Simulation summary

hexagonal GaN (P63mc) with B substituting for 2.78% of the Ga atoms (1.2×10²¹ cm⁻³), neutral dopants in a periodic supercell, lattice constants fixed at the undoped r2SCAN values, 3m site symmetry; r²SCAN (remark: not checked against measurements); mean nearest-neighbor distance of B 1.675 Å; shortest nearest-neighbor distance of B 1.662 Å; longest nearest-neighbor distance of B 1.679 Å; displacement of B from the lattice site 0.01 Å; mean nearest-neighbor distance of the replaced atom in the undoped host 1.948 Å